First-principles data

r2SCAN+rVV10 predicts that MeOH adsorbed on fluorinated rutile GeO2(110), with 5.6 terminal F and 5.6 bridging F per nm² (0.93 intact molecules per nm²) (remark: the gap nearly closes, so it's sensitive to the cell and method) has a shortest hydrogen bond donated by the adsorbate's O-H group, H···F distance of 2.13 Å, a largest adsorption-induced change in O-H bond length of 0.004 Å, a largest adsorption-induced change in C-O bond length of 0.002 Å and a largest adsorption-induced change in C-H bond length of -0.001 Å.